Simulation summary

Q: What does r2SCAN+rVV10 give for the reaction Zr-O + NH3 → Zr-NH2 + H-O of one molecule with one Zr-O bond in ZrO2 glass (before the molecule arrives at one representative 2.02 Å Zr–O bond, attacked Zr coordinated by 7 O, leaving O by 3 Zr at 107° and 145° to that bond) (remark: a learned potential made the glass)?
A: The Bader charge on the attacked Zr atom is 2.66 e and the Bader effective charge of the departing O atom is -1.30 e.

Q: What does r2SCAN+rVV10 give for the reaction Zr-O + HF → Zr-F + H-O of one molecule with one Zr-O bond in amorphous Zr2Al2O7 (at one 2.03 Å bond picked for a low transition state, with the attacked Zr bonded to 7 O, and the leaving O to 1 Al and 2 Zr at angles of 104° and 129° to the bond, in the product) (remark: a learned potential made the glass; other bonds change too; the molecule falls apart with no barrier; the attacked bond doesn't fully break)?
A: The Bader charge on the attacked Zr atom is 2.67 e, the Bader effective charge of the departing O atom is -1.46 e, the Bader effective charge of the F atom originating from the molecule is -0.87 e and the Bader charge q(H) of the transferred atom is 0.66 e.

Q: What does r2SCAN+rVV10 give for the reaction Zr-O + H2O → Zr-OH + H-O of one molecule with one Zr-O bond in ZrSiO4 glass (at one 2.23 Å bond picked as typical, with the attacked Zr bonded to 7 O, and the leaving O to 4 Zr at angles of 97°, 109° and 140° to the bond, at the transition state) (remark: a learned potential made the glass; other bonds change too; the attacked bond doesn't fully break)?
A: The Bader charge on the attacked Zr atom is 2.72 e, the Bader effective charge of the departing O atom is -1.34 e, the Bader effective charge of the O atom originating from the molecule is -1.33 e and the Bader charge q(H) of the transferred atom is 0.60 e.